Calculated properties

orthorhombic MnPtCo [Imm2] by GGA-PBEsol (remark: doubtful) → atomic volume 12.2 Å³ per atom
monoclinic ZnLiNaSeS [Cm] by GGA-PBEsol → E_f -1.03 eV per atom
Ge3S3SeTe2 [P31m], on the lattice of Hf3S3SeTe2 by HSE06+D3(BJ) (remark: doubtful) → computed Eg^dir 0.471 eV
trigonal Al3CuAg2 [P3m1] by PET-MAD-S 1.6 (machine-learned potential) → E_f -0.04 eV per atom
tetragonal AgRbSe [P4/nmm] by PET-OMat-S (machine-learned potential) → G_VRH 12.01 GPa, polycrystalline Young's modulus (Hill) 30.73 GPa, C11 44.72 GPa, C12 11.54 GPa, C13 16.15 GPa, C33 32.71 GPa
monoclinic AlScSi2O7 [C2], fixed LuAlSi2O7 cell by r²SCAN → lowest Γ-point phonon frequency excluding acoustic modes (imaginary reported as negative) 92.04 1/cm, direction-averaged optical dielectric constant 3.208, orientationally averaged refractive index in the long-wavelength limit 1.791
monoclinic SnCdCu2STe3 [Cm], under 2 GPa pressure by GGA-PBEsol → atomic volume 26.1 Å³ per atom
KTlSSe [I212121] by r2SCAN+D3(BJ)-ATM+SOC → computed band gap Eg 1.12 eV